First-principles data

Task: estimate the vdW-DF-C09 result for a neutral Nb vacancy in Rb2NbSeCl5 [I4mm] (36-atom cell) (remark: doubtful).
Answer: calculated widest gap near the Fermi level 0.611 eV

Q: What does HSE give for neutral V$_{Ga}$ (site 3 of 5) in InGa$_5$AlP$_7$ [Imm2] (supercell size: 28 atoms)?
A: The calculated widest gap near the Fermi level is 1.415 eV and the calculated gap between filled and empty levels is 0.000 eV.